crystal, case, functional, mean Ti-Br bond length [Å], mean Ti-N bond length [Å], shortest intermolecular Br-H contact [Å], shortest intermolecular Br-C contact [Å], shortest intermolecular H-H contact [Å]
solid Ti(C7H9N)Br4 (C7H9N has SMILES Cc1cccc(C)n1), "molecular crystal, space group C2, 2 formula units per primitive cell", rev-vdW-DF2, 2.414, 2.189, 2.87, 3.49, 2.65